{"formula": "tetragonal ordered Ge0.5Si0.5", "sg": "P4/nmm", "case": "in the PdSi lattice", "xc": "GGA-PBEsol", "N(E) within ~0.4 eV of EF [states/eV per atom]": 0.357, "Drude ħω_p (rms average over x, y and z) [eV]": 12.96, "ab-plane unscreened plasma frequency [eV]": 12.67, "free-carrier plasma energy in the c direction [eV]": 13.52, "mean ρ0 × λ over crystal directions [10⁻¹⁶ Ω m²]": 4.716, "basal-plane ρλ [10⁻¹⁶ Ω m²]": 4.837}
{"formula": "KInS", "sg": "Pnma", "xc": "vdW-DF-cx", "N(E) within ~0.4 eV of EF [states/eV per atom]": 0.225}
{"formula": "Nb3SeS8", "sg": "C2/m", "xc": "LDA", "N(E) within ~0.4 eV of EF [states/eV per atom]": 0.547}
{"formula": "tetragonal InNi2Ti3", "sg": "P4/mmm", "xc": "GGA-PBEsol", "N(E) within ~0.4 eV of EF [states/eV per atom]": 1.144, "maximum zone-centre phonon frequency ω_max of the modelled cell [cm^-1]": 304.0}
{"formula": "Sn2SiGe2", "sg": "Imm2", "xc": "LDA", "N(E) within ~0.4 eV of EF [states/eV per atom]": 0.110}
{"formula": "Ba2Au4AlGaGe2", "sg": "C222", "xc": "HSE12s", "N(E) within ~0.4 eV of EF [states/eV per atom]": 0.395, "BaAu2GaGe–BaAu2AlGe mixing energy (I-4m2 endmembers as reference) [meV atom⁻¹]": -1.114}
{"formula": "orthorhombic ordered MgMnSi0.5Ge0.5", "sg": "Imma", "xc": "GGA-PBEsol", "remark": "not the ground state", "N(E) within ~0.4 eV of EF [states/eV per atom]": 0.544, "spin polarization around the Fermi energy [%]": -10.14, "GH [GPa]": 54.44, "Young's modulus (Voigt–Reuss–Hill average) [GPa]": 137.4, "maximum zone-centre phonon frequency ω_max of the modelled cell [cm^-1]": 372.6, "maximum atom-resolved spin moment [μB]": 1.890}
{"formula": "trigonal AuAl", "sg": "P-3m1", "case": "superlattice with a 4 + 4 repeat", "xc": "r²SCAN", "remark": "doubtful", "N(E) within ~0.4 eV of EF [states/eV per atom]": 0.301}